{"formula": "(001)-oriented Cl4 Cs2 O2 Pu1 surface", "sg": "#12", "case": "film thickness 17.7 Å", "xc": "DFT (r2SCAN)", "largest spin moment on one atom [μB]": 2.254}
{"formula": "Cd1 O8 Sn7", "sg": "#25", "case": "neutral O monovacancy (site 2 of 5), supercell of 32 atoms", "xc": "rVV10", "remark": "doubtful: the average over energy may be far from the value at the Fermi level itself, and can even change the other way", "density of states within about 0.4 eV of the Fermi level [states/eV per atom]": 0.094}
{"formula": "t-LaNbO₄", "xc": "SevenNet-l3i5 (machine-learned potential)", "formation energy [eV per atom]": -3.10}
{"formula": "Ba2H3Br", "sg": "P-3m1", "case": "O substituting for H (12-fold site), 8.33% O", "xc": "DFT (r2SCAN)", "lattice constant a [Å]": 4.427, "lattice constant c [Å]": 7.677, "mean distance from the doped site to its 12 nearest neighbours [Å]": 2.865, "change in volume per atom [%]": -0.634}
{"formula": "B20 OsSi", "xc": "TM", "median energy of the optical transitions [eV]": 2.776}
{"formula": "Ag1 F5 Fr1", "sg": "#12", "case": "neutral F monovacancy (site 2 of 3), 28-atom supercell, referenced to the pure elements", "xc": "DFT (PBEsol)", "formation energy [eV]": 1.39}
{"formula": "Fe3 Ga1 Sn2", "sg": "#191", "case": "neutral Ga-on-Sn antisite defect, 36-atom supercell, referenced to the pure elements", "xc": "MACE-MPA-0 (machine-learned potential)", "formation energy [eV]": -0.39}
{"formula": "As2 Bi1 Y3", "sg": "#164", "xc": "OFR2", "density of states within about 0.2 eV of the Fermi level [states/eV per atom]": 0.177}
{"formula": "Al1 In2 Mg9", "sg": "#123", "case": "Cd substitutional on Mg (site 1 of 4), 1 out of 36", "xc": "hybrid DFT (HSE06)", "substitution energy [eV]": -0.08}
{"formula": "F18 Ge1 Sn2 Sr3", "sg": "#71", "xc": "WC", "mean electron effective mass [electron masses]": 0.84}
{"formula": "D019 Ti₃Al", "case": "Ni substitutional on Ti, 1 out of 18", "xc": "MS-PBEl", "theoretical gap between filled and empty levels [eV]": 0.000}
{"formula": "(112̄0)-oriented Ag1 Cd1 Na1 Se2 surface", "sg": "#156", "case": "film thickness 8.7 Å", "xc": "DFT (PBEsol)", "ionization potential [eV]": 5.02}